Computed values

We ran optB88-vdW//r2SCAN+rVV10 on the reaction Si(OH)(OtBu)3 → C12H27O4Si* + H* (by O-H scission; Si(OH)(OtBu)3 = tris(tert-butoxy)(hydroxy)silane) at a full inhibitor layer of (dimethylamino)trimethylsilane (bound by SiMe3(NMe2) → SiC5H14N* + ½ H2; 1.9 per nm²), less one molecule per cell, on clean (0001) surface of ruthenium (1.57 nm² cell) (remark: not checked against measurements; an unconfirmed saddle) and found that its transition-state energy referenced to the reactants at infinite separation is -0.91 eV, its ΔE‡ (from the adsorbed state) is 0.52 eV and its ΔETS, inhibited minus uninhibited surface, each at its best site is 0.18 eV.